compound	case	method	l = 1 component of the spin population in the atom's PAW sphere [electrons]
monoclinic ZrO$_{2}$	Pd substitutional on Zr, charge -1, spin 1/2, about C1 symmetry, nucleus: O with 3 Zr at 2.15 to 2.36 Å and 1 Pd at 2.19 Å, 2.19 Å from the atom with the most spin	HSE06 hybrid DFT	0.010